Calculated properties

cristobalite-type boron arsenate (#82), biaxially strained by -3% in the (001) plane | DFT (PBEsol) | lattice parameter a 4.387 angstrom | c-axis lattice parameter 6.989 angstrom | mass density 3.698 g/cm3 | ⟨d_NN⟩ 1.513 angstrom | shortest bond length from B to its first coordination sphere 1.472 angstrom | d_max from B to its first coordination shell 1.472 angstrom; vs measured: unstrained BAsO4 (tetragonal, I-4): a = 4.467, c = 6.79 Å, density 3.64 g/cm³ (298 K)
Cr₂O₈Sb₂Sr (#148) | PBE+U | lattice parameter a 5.342 angstrom | c-axis lattice parameter 21.98 angstrom